[r²SCAN] tetragonal SrAuAl6 (space group P4/mmm, tetragonal): real permittivity ε′ at 633 nm = 8.3, ε2 at 633 nm = 22